First-principles data

We ran r²SCAN on F₂Na₂O₈SiU₂ in I4₁/amd and found that its hole Frohlich coupling is 5.66 and its mean longitudinal polar phonon is 53 meV. When AgLa₃S₇Sn in P6₃ is calculated with r²SCAN, the hole Frohlich coupling is 2.05, the hole polaron binding is 65 meV, the hole polaron mass is 1.7 m_e and the mean longitudinal polar phonon is 31 meV.